First-principles data

| Crystal | System | Method | Remark | log10 of the relative uptake rate on W(110) versus ZrO2 at 150 °C |
|---|---|---|---|---|
| bare W(110) vs. hydroxylated m-ZrO2(-111), σ(μ-OH) = 4.5 nm⁻² | initial uptake of tetrakis(dimethylamido)hafnium after the inhibitor aniline (100 Pa; a layer with a one-molecule gap in each cell wherever it stays), precursor at 10 Pa | transition-state theory on r2SCAN+rVV10 (no better than guessing on published processes) | this method missed its lab check on sticking probabilities; first steps on ideal surfaces, not a film's selectivity; this approach missed its lab check on selectivity; uptake on W(110) may be too high | 0.0 |